Calculated properties

Sn2Se3 (P-3m1, no. 164) was studied in r²SCAN+rVV10 (remark: doubtful: it includes the strain energy of another functional's geometry), where its heat of formation equals -0.43 eV atom⁻¹.
Within BEEF-vdW, ordered ScSbSe1.5S1.5 (Pm, no. 6) is found to have a heat of formation of -1.05 eV atom⁻¹.
CoNiAl (I41md, no. 109) was studied in mBEEF, where its heat of formation equals -0.44 eV atom⁻¹.
MgYGe (I4/mmm, no. 139) was studied in DFT (r2SCAN), where its heat of formation equals -0.77 eV atom⁻¹.
alpha-Zn3V2O8 was studied in N12, where its heat of formation equals -1.90 eV atom⁻¹.
V5MoRu2C2N2 (C2, no. 5) was studied in SevenNet-l3i5 (machine-learned potential), where its heat of formation equals -0.40 eV atom⁻¹.
TiTa2Ru6Al3 (P-3m1, no. 164) was studied in vdW-DF3-opt2 (remark: doubtful: it includes the strain energy of another functional's geometry), where its heat of formation equals -0.74 eV atom⁻¹.
Within optB88-vdW, Sc4Ir2Rh (R-3m, no. 166) (remark: doubtful: it includes the strain energy of another functional's geometry) is found to have a heat of formation of -1.02 eV atom⁻¹.
Pb2Sn2S3Se (P4mm) was studied in DFT (LDA) (remark: doubtful: it includes the strain energy of another functional's geometry), where its heat of formation equals -0.49 eV atom⁻¹.
Pd3NiSi4 (Pm) was studied in PET-OMat-S (machine-learned potential), where its heat of formation equals -0.49 eV atom⁻¹.
Zr5VRu4 (P4/mmm, no. 123) was studied in hybrid DFT (HSE06) (remark: not the ground state; doubtful: it includes the strain energy of another functional's geometry), where its heat of formation equals -0.65 eV atom⁻¹.
Within r²SCAN+D3(BJ), a 2D sheet of Hf2ZrS3Se3 (P31m, no. 157) (1 layer) is found to have a heat of formation of -1.64 eV atom⁻¹.
Rh4CuNiAl6 (C2/m) was studied in MS-PBEl (remark: doubtful: it includes the strain energy of another functional's geometry), where its heat of formation equals -0.92 eV atom⁻¹.
Within MACE-MPA-0 (machine-learned potential), Li3AgBi4Zr2O8Se4 (C222, no. 21) is found to have a heat of formation of -1.63 eV atom⁻¹.
Lu2ScCuO6 (P-1, no. 2) was studied in DFT (r2SCAN), where its heat of formation equals -3.08 eV atom⁻¹.
Within DFT (LDA), ordered InGaSn0.5Ge0.5Te3 (Amm2, no. 38) (remark: doubtful: it includes the strain energy of another functional's geometry) is found to have a heat of formation of -0.18 eV atom⁻¹.
FePt4Pd (P4/mmm, no. 123) was studied in MACE-MPA-0 (machine-learned potential), where its heat of formation equals -0.13 eV atom⁻¹.
ordered BiSbAs1.5P0.5 (Cm, no. 8) was studied in DFT (r2SCAN), where its heat of formation equals 0.02 eV atom⁻¹.
melilite-type Sr2CdGe2OS6 was studied in hybrid DFT (HSE06), where its heat of formation equals -1.35 eV atom⁻¹.
InCu3Au4Sn4 (C2/m, no. 12) was studied in hybrid DFT (HSE06) (remark: doubtful: it includes the strain energy of another functional's geometry), where its heat of formation equals -0.07 eV atom⁻¹.
A 2D sheet of Nb2CSTe (P3m1, no. 156) (1 layer) was studied in SevenNet-l3i5+D3(BJ) (machine-learned potential), where its heat of formation equals -0.67 eV atom⁻¹.
Within hybrid DFT (HSE06), CaPb4Te2Se3 (Cm, no. 8) is found to have a heat of formation of -0.83 eV atom⁻¹.
PtSeTe (P21/m, no. 11) was studied in DFT (PBEsol), where its heat of formation equals -0.40 eV atom⁻¹.
CdSbO3 (R3, no. 146) was studied in DFT (r2SCAN), where its heat of formation equals -1.34 eV atom⁻¹.
Cu3CoSe4 (P-43m, no. 215) was studied in MACE-MPA-0 (machine-learned potential), where its heat of formation equals -0.15 eV atom⁻¹.
A 2D sheet of CuAs2Se (P3m1, no. 156) (1 layer) was studied in r²SCAN+D3(BJ), where its heat of formation equals 0.10 eV atom⁻¹.
ordered Hf0.25Zr0.25Ti0.5S2 (C2/m, no. 12) was studied in rev-vdW-DF2 (remark: doubtful: it includes the strain energy of another functional's geometry), where its heat of formation equals -1.57 eV atom⁻¹.
Within DFT (r2SCAN), InAl2NP2 (I-4m2, no. 119) is found to have a heat of formation of -0.59 eV atom⁻¹.
Within rev-vdW-DF2, Sc4PtCu2Ga (R-3m) (remark: doubtful: it includes the strain energy of another functional's geometry) is found to have a heat of formation of -0.69 eV atom⁻¹.
rhombohedral LaGaO3 was studied in DFT (PBEsol), where its heat of formation equals -2.77 eV atom⁻¹.
CuZn3Ga (Cmcm, no. 63) was studied in hybrid DFT (HSE06) (remark: doubtful: it includes the strain energy of another functional's geometry), where its heat of formation equals -0.03 eV atom⁻¹.
Y3Sc2AlN6 (C2/m) was studied in DFT (PBEsol), where its heat of formation equals -1.69 eV atom⁻¹.